[PBEsol] (Mg, Hf)-codoped wurtzite AlN (25% and 25% of cation sites, respectively) with consecutive basal planes filled in turn by the dopants, no applied stress or strain, modeled with an Al₂₄Mg₁₂Hf₁₂N₄₈ cell (remark: the same calculation in r2SCAN+rVV10 missed its lab check): thickness-extensional coupling factor squared, k_t² = 9.8 %